Computed values

| Compound | Space group | Method | Computed band gap [eV] |
|---|---|---|---|
| barium strontium oxide (Ba4SrO5) | I4/m | HSE06 | 3.5 |